First-principles data

Calculations on MoCl5 adsorbed on a full inhibitor layer of butylphosphonic acid (bound by BuPO3H2 → PC4H10O3* + H*; 3.8 per nm²) on bare C54-TiSi2(001) (1.57 nm² cell) with r2SCAN+rVV10 (remark: the adsorbed precursor is ionized, so this holds only at about one per cell; the slab has a lower form) yield a shortest distance from the molecule's Cl to an inhibitor's H of 2.04 Å, a height of the precursor's Mo above the undisturbed layer's top heavy atom of -1.0 Å and a net Bader charge of the adsorbed molecule of -0.82 e.
Calculations on Co segregant at the coincidence interface between Cu(111) and β-Si3N4(0001) (one solute atom per 0.50 nm², matched at 9:1 surface cells, rotated by 0°, Si3N4 strained by -0.3% and -0.3%) with DFT (r2SCAN) (remark: not checked against measurements; an idealized interface, with no sites tried inside the Si3N4; the conductor would break within itself first; the fracture surfaces are metastable; includes a transfer of charge that parted faces wouldn't have) yield a free-surface segregation energy from a substitutional site in bulk Cu (negative if bound) (solute on the Si3N4 fracture surface) of -0.26 eV.
Calculations on a 180° wall with an (100) wall plane in the polar o-phase (Pca2_1) of ZrO2 (with the tetragonal pattern kept and the polar layers shifted by half a cell, at -2% biaxial strain across the polar axis) with HSE06 on r2SCAN+rVV10 geometries (remark: not checked against measurements; the cell's two walls may interact; no true barrier, as the top lies below an end in this method) yield a barrier for the whole wall to move one step (with oxygen staying in its cation tetrahedron) of -5.9 mJ/m².
With ωB97M(2)//PBE0-D3(BJ), we obtain for the gas-phase reaction Zn(iPr)2 + NH3 → Zn(iPr)(NH2) + C3H8 (remark: not checked against measurements) a reaction enthalpy at 298 K of -57.5 kJ/mol.